DFT results

According to DFT-r2SCAN, RbInBiH [R3m] has a stiffness matrix element C33 of 31.38 GPa, a stiffness matrix element C44 of 9.13 GPa, a Poisson's ratio (Voigt–Reuss–Hill average) of 0.258, a polycrystalline P-wave velocity of 2.641 km s⁻¹, a polycrystalline shear wave velocity of 1.508 km s⁻¹ and a Debye temperature ΘD from the average sound velocity of 156.5 K.